Computed values

formula, symmetry, theory, mean phonon frequency (Au) [cm-1], mean phonon frequency (Al) [cm-1], mean phonon frequency (Se) [cm-1]
tetragonal AuAlSe2, "P4_2/m, tetragonal", r²SCAN+rVV10, 71, 294, 155